DFT results

Crystal & Symmetry & Method & Calculated lowest direct bandgap including spin-orbit interaction [eV] \\
\hline
Ca$_2$AuSb & Fm$\bar{3}$m, #225 & r2SCAN+rVV10 & 0.10 \\